NiSi2 (Fm-3m), H migration by the interstitial mechanism, no tunneling / r2SCAN + harmonic transition-state theory (remark: not checked against measurements; most of the impurity would be trapped at vacancies, so a measured diffusivity would be lower; reaching this path from the most stable site may cost more) / deuterium-to-hydrogen diffusivity ratio at 100 °C 0.92 / deuterium-to-hydrogen diffusivity ratio at 400 °C 0.75 / deuterium-to-hydrogen diffusivity ratio at 800 °C 0.71